crystal & system & theory & remark & result \\
\hline
Ag at the Σ7 (321)[1̄11] symmetric tilt grain boundary in bcc Mo & areal solute density 1/0.93 nm⁻² & GGA-PBEsol & only its sign in r2SCAN was checked against measurements & Rice-Wang change in the work of separation per solute atom (negative if embrittling) (solute at its most stable site on either fracture surface) -1.39 eV \\
Au at the Σ9 symmetric tilt grain boundary with [11̄0] tilt axis and (221) habit plane in fcc Cu & areal solute density 1/0.77 nm⁻² & RPBE & only its sign in r2SCAN was checked against measurements & Rice-Wang change in the work of separation per solute atom (negative if embrittling) (solute left where the cleavage finds it) -0.28 eV \\